Calculated properties

| crystal | symmetry | system | method | remark | result | lab value |
|---|---|---|---|---|---|---|
| Au$_3$HfTe$_4$ (gold hafnium telluride) | C2/m | - | r²SCAN | - | calculated density 8.80 g cm⁻³; energy relative to the most stable decomposition products 141 meV/atom; E$_{coh}$ per atom 3.50 eV per atom; DOS at the Fermi level 0.27 per eV per atom | - |
| PbPo$_2$ | I4/mcm | - | r2SCAN+rVV10 | - | cell volume per atom 35.5 Å³ per atom | - |
| ZrVFe | Amm2 | (011) surface | r²SCAN | - | surface energy γ 2.27 J/m^2 | - |
| intermetallic LiMgPd$_2$Al$_2$ | P$\bar{3}$m1 | - | r²SCAN | - | net magnetic moment μ 0.00 μ_B/atom | - |
| PrPtSi (praseodymium platinum silicide) | I4$_1$md | (112) face | r²SCAN | - | surface energy γ 1.19 J/m^2 | - |
| intermetallic PaZrCo | P4/mbm | - | r²SCAN | - | net magnetic moment μ 0.00 μ_B/atom | - |
| NaAlTe$_2$ (sodium aluminum telluride) | I4/mcm | - | r2SCAN+rVV10 | - | calculated density 4.41 g cm⁻³; energy relative to the most stable decomposition products -4 meV/atom; E$_{coh}$ per atom 3.27 eV per atom | - |
| AgGaCr4S8 | F-43m | - | r²SCAN | - | calculated density 4.14 g cm⁻³; energy relative to the most stable decomposition products -29 meV/atom; E$_{coh}$ per atom 4.05 eV per atom | - |
| intermetallic TbAl$_4$ (105) surface | Imma | - | r²SCAN | - | electron work function 4.06 eV | - |
| Ti3GeO8 | Cmmm | - | derived from HSE06, and from the study of self-trapping (r2SCAN, with the carrier's self-interaction removed), with any spin-orbit correction | - | computed self-trapped electron level above the VBM (any SOC correction included in the gap) 2.37 eV | - |
| Cs$_{12}$CaHg$_{11}$Sb$_{12}$Se$_{36}$ | Cm | - | HSE | - | ΔE$_f$ -0.65 eV per atom | - |
| Cu$_2$BeGeSe$_4$ | I$\bar{4}$2m | - | HSE06+D3 | - | net magnetic moment μ 0.00 μ_B/atom | - |
| LiRu$_2$B$_2$ (lithium ruthenium boride) | Cmmm | (100) face | r²SCAN | on (100), nearest to Ru | dissociation barrier of adsorbed H$_2$O (r2SCAN) 0.14 eV; r2SCAN saddle-point energy for H$_2$O dissociation -0.791 eV | - |
| Ag$_2$HgGeTe$_4$ | I$\bar{4}$ | - | r²SCAN | - | cell volume per atom 32.3 Å³ per atom | - |
| CdGa4As4Se | R3m | - | r²SCAN | - | high-frequency dielectric constant ε$_∞$ (r2SCAN) 10.90 | - |
| BiInO3 | Pna21 | (110) surface | r2SCAN+rVV10 | - | surface energy γ 1.08 J/m^2 | - |
| Bi8Cd16Sb7AsO48 | R3 | - | r2SCANh | - | bandgap calculated with spin–orbit coupling (SOC) 3.03 eV; calculated density 7.90 g cm⁻³ | - |
| olivine-type Ca$_2$SiS$_4$ | - | - | r2SCAN+rVV10 | - | compression modulus 48 GPa | - |
| Sc$_5$Se$_2$ (scandium selenide) | C2/c | (111) face | r²SCAN | - | surface energy γ 1.06 J/m^2 | - |
| Nd$_{10}$Bi$_3$Te$_3$ (neodymium bismuth telluride) | P$\bar{6}$2m | - | r2SCAN+rVV10 | - | calculated density 8.32 g cm⁻³; energy relative to the most stable decomposition products 3 meV/atom; DOS at the Fermi level 0.54 per eV per atom | - |
| Sc16Co24Ir7Pd | C2/m | - | r²SCAN | - | ΔE$_f$ -0.47 eV per atom | - |
| BiInS (bismuth indium sulfide) | Pnma | - | r2SCAN+rVV10 | - | ΔE$_f$ -0.48 eV per atom | - |
| epsilon-Ag3Sn | Pmmn | (010) surface | r²SCAN | - | surface energy γ 0.80 J/m^2 | - |
| CsSb$_4$O$_6$I | P6/mmm | - | HSE | - | computed minimum direct band gap 3.61 eV | - |
| SrPtSi$_3$ (strontium platinum silicide) | I4mm | - | r²SCAN | - | net magnetic moment μ 0.00 μ_B/atom | - |
| ZrSb$_2$ (zirconium antimonide) | Pnnm | (100) face | r²SCAN | - | surface energy γ 0.90 J/m^2 | - |
| MgZnSeS | R3m | - | HSE | - | computed energy gap 3.04 eV | - |
| Sr8Ta15AsO48 | P1 | - | r2SCANh | - | net magnetic moment μ 0.00 μ_B/atom | - |
| SrAl$_2$O$_4$ (strontium aluminum oxide) | P2$_1$ | - | r²SCAN | - | ΔE$_f$ -3.32 eV per atom | formation enthalpy -554.98 kcal/mol (298 K) |
| Ba8RuNb7O28 | P1 | - | r²SCAN | - | cell volume per atom 19.1 Å³ per atom | - |
| Sr$_2$Al$_2$O$_5$ (strontium aluminum oxide) | Ima2 | - | r2SCAN+rVV10 | - | ΔE$_f$ -3.28 eV per atom | - |
| Hg3InI4 | Cmcm | neutral I vacancy, I-rich | r2SCAN+rVV10 | - | formation enthalpy 1.45 eV | - |